At the rev-vdW-DF2 level, Ta4Te7S (Pm) (remark: doubtful: the cells may differ in a second way, such as a distortion that only some of them made, so their differences needn't come from the stated change) shows a D(E) averaged from about 0.4 eV below to about 0.4 eV above E$_F$ of 0.554 states/eV per atom and an alloy formation enthalpy from the R3m parent compounds TaS$_2$ and TaTe$_2$ of -2.389 meV per atom.
According to DFT-HSE06, P$_{\mathrm{F}}$ in Pb$_3$Sr$_5$F (No. 69) (1 in 4) (remark: doubtful: a label or description may not fit the structure that was computed) has a D(E) averaged from about 0.4 eV below to about 0.4 eV above E$_F$ of 0.448 states/eV per atom.
According to optB88-vdW, As substituting for S (next to 2 Mo and 1 V) in ZrMo2VS8 (Pmm2) (1 in 16) has a D(E) averaged from about 0.4 eV below to about 0.4 eV above E$_F$ of 0.602 states/eV per atom.
At the DFT-r2SCAN level, Pd$_{\mathrm{Co}}$ (site 1 of 5) in Co$_4$Fe (No. 187) (12.5% Pd) shows a D(E) averaged from about 0.4 eV below to about 0.4 eV above E$_F$ of 0.850 states/eV per atom, a spin polarization near the Fermi level of -69.32 %, a net spin magnetization integrated over the cell of 18.07 Bohr magnetons and a largest local magnetic moment (spin contribution) of 2.827 Bohr magnetons.